Simulation summary

H/Si(111) at 1 ML coverage (one H atop each surface Si), band of the rock of CH3 bonded to N (mixed with the rock of CH3 bonded to C; the higher in wavenumber of 2 such; 3 modes per cell) at the reacting site after the step Si-H* + Hf(NEtMe)4 → Si-Hf(NEtMe)3* + HNEtMe, slab model with a cell area of 1.2 nm² | PBEsol (remark: not checked against measurements; the product may have lower forms; rough, from few k-points) | sum of the two in-plane components of the infrared intensity per cell 200 km/mol
(101) surface of α-cristobalite SiO2 with 4.9 Q³ silanols/nm², band of the O-H stretch of OH bonded to two Hf (one mode per cell) at the reacting site after the step Hf-O-H* + HfCl4 → Hf-O-HfCl3* + HCl (earlier: HfCl4 binds at O-H and loses Cl as HCl, then H2O replaces the grafted group's Cl with OH, releasing HCl (three times)), slab model with a cell area of 1.6 nm² | r2SCAN+rVV10 (remark: not checked against measurements; the product may have lower forms) | IR intensity per cell from the dynamic dipole normal to the surface 2.3 km/mol